First-principles data

At the ωB97M-V/SMD//B3LYP-D4 with 12 explicit outer waters level, the aqueous-phase deprotonation step [NbOCl(OH)2(H2O)2] → [NbOCl(OH)3(H2O)]⁻ + H⁺ (remark: this method missed its lab check; the method's mean absolute error on like measurements is 1.6 log units) shows a −log Ka at 25 °C of 1.5 and a ΔrG° at 25 °C of 8.6 kJ mol⁻¹.

At the r2SCAN+rVV10 level, the polar Pca2₁ phase of ZrO2 with 6.25 cat.% Gd and compensating vacancies on 1.56% of O sites ((111)-oriented film at +2% epitaxial strain, biaxial, one Zr30Gd2O63 special quasirandom structure, uniform switching through the t-phase) (remark: this method missed its lab check; the tetragonal structure is distorted; real films switch at far lower fields) shows a homogeneous-switching coercive field from the path's steepest slope, forward of 7.7 MV/cm and an intrinsic coercive field for backward switching, from the steepest slope of the energy path of 6.5 MV/cm.

At the LAK on r2SCAN geometries level, ZnO (P63mc) with In on 6.25% of the Zn sites (2.6×10²¹ cm⁻³) (periodic array of neutral dopants, at the undoped r2SCAN lattice, no spin-orbit coupling) (remark: not checked against measurements) shows a ΔE on doping of the lowest split VBM level of -0.561 eV, a Bloch spectral weight of the lowest level of the split VBM of 8 %, a doping-induced shift of the second-lowest sublevel of the split valence band edge of -0.017 eV and a VBM spectral weight (second split component from the bottom) of 85 %.

At the G0W0 from r2SCAN + r2SCAN relaxation energies level, a C dopant on a Zr site (C_Zr) in ordered Hf0.5Zr0.5O2 (space group P-1) (ordered alloy) (remark: a charge may not be stable; the host's gap may be too narrow; not converged with the cell's size; not checked against measurements) shows a transition level ε(-/2-) measured from the VBM of 4.75 eV.